{"formula": "V3Ir", "sg": "Fm-3m", "case": "(110) surface, 10.5 Å film", "xc": "hybrid DFT (HSE06)", "calculated bandgap energy [eV]": 0.00, "measured": "bulk V3Ir (A15, Pm-3n): band gap 0 eV (a metal, no gap)"}
{"formula": "chalcopyrite BeCN2", "sg": "I-42d", "xc": "SG4", "calculated bandgap energy [eV]": 3.61}
{"formula": "Co₂Fe₅NiPt₂", "sg": "#99", "xc": "PBEsol+DMFT", "calculated bandgap energy [eV]": 0.00}
{"formula": "AgAsIn₂Se₂", "sg": "#119", "case": "(100)-oriented surface, film thickness 8.5 Å", "xc": "HISS+SOC", "calculated bandgap energy [eV]": 0.75}